According to GGA-PBE, Al₅Co₂PtRu₂ (P4mm) (-1.2% uniaxial strain along [001]) has a mean transverse strain of 0.371 %.
At the GGA-PBE level, RuNi6Al (P4/mmm) (+1.6% uniaxial strain along [110]) shows a mean transverse strain of -0.591 %.
According to GGA-PBEsol, ScCu2PS2 (I4/mmm) (-3% uniaxial strain along [100]) (remark: doubtful) has a mean transverse strain of 0.961 %.
At the GGA-PBEsol level, MoN₂W (P6₃/mmc) (+1.5% uniaxial strain along [0001]) shows a mean transverse strain of -0.380 %.
At the GGA-PBEsol level, 4H-SiC (P63mc) (+1% uniaxial strain along [0001]) shows a mean transverse strain of -0.090 %.
At the r²SCAN level, Ba₂O₆TiZr (P4/mmm) (-1% uniaxial strain along [001]) shows a mean transverse strain of 0.234 %.
According to rev-vdW-DF2, BiGeSbTe₄ (R3m) (+0.8% uniaxial strain along [1-100]) has a mean transverse strain of -0.259 %.
According to PBE+D3(BJ), tellurium-I (+1.6% uniaxial strain along [11-20]) has a mean transverse strain of -0.431 %.